VAu3 (Pm-3m) (on the lattice of VRh3) was studied in PBEsol+DMFT, where its largest paramagnetic-state d-shell local moment at long times equals 3.090 μB and its maximum instantaneous local moment of a d shell equals 3.334 μB.